LDA gives Sc-substituted wurtzite GaN (8.33% cation-site substitution) (zero stress, one Ga44Sc4N48 special quasirandom structure (SQS)) (remark: not checked against measurements) an ε_11^S (static, ⊥ c) of 10.04 and a static dielectric constant along c at fixed strain of 11.29.
r2SCAN+rVV10 predicts that Y-substituted wurtzite AlN (25% cation-site substitution) (zero stress, one Al36Y12N48 special quasirandom structure (SQS)) has an ε_11^S (static, ⊥ c) of 9.84 and a static dielectric constant along c at fixed strain of 12.49.
r²SCAN predicts that wurtzite AlN with 8.33% Li and 16.7% Si on the cation sublattice (zero stress, one Al36Si8Li4N48 special quasirandom structure (SQS)) has an ε_11^S (static, ⊥ c) of 8.15 and a static dielectric constant along c at fixed strain of 9.17.
LDA predicts that La-substituted wurtzite GaN (33.3% cation-site substitution) ((0001) film, -2% biaxial strain, one Ga32La16N48 SQS) (remark: not checked against measurements) has an ε_11^S (static, ⊥ c) of 17.76 and a static dielectric constant along c at fixed strain of 19.78.